Calculated properties

Crystal	Symmetry	System	Method	Remark	Result
Pb3Zn4Se7	Cm	-	PBEsol	-	electron effective mass m* 0.68 m0
IrGe4	P3121	+1% uniaxial strain along [11-20]	HSE06	-	calculated band gap 0.0 eV
ScAuIn	P-62m	-	SevenNet-0 (machine-learned potential)	without LO-TO splitting	highest phonon wavenumber at q = 0 (without LO–TO splitting) 146 cm^-1
PdNi2AgIn6	Pm	-	r²SCAN	-	cell length a 5.472 Å; lattice constant b 4.526 Å; lattice parameter c 7.832 Å; crystallographic density D<sub>x</sub> 8.740 g cm⁻³; average distance from each atom to its closest neighbor 2.708 Å; lattice angle β of the conventional cell 90.84 deg